Calculated properties

According to r2SCAN + spin-orbit coupling + Boltzmann transport with a constant mean free path, C49 hafnium disilicide (r2SCAN structure, axes c < a < b) (remark: the same calculation in r2SCAN missed its lab check; so anisotropic that a polycrystal's value can lie far from the mean) has an apparent carrier density from the size of the mean Hall coefficient at 295 K of 0.377 ×10²² cm⁻³ and a Hall mobility at 295 K per nm of mean free path of 7.37 cm²/(V s).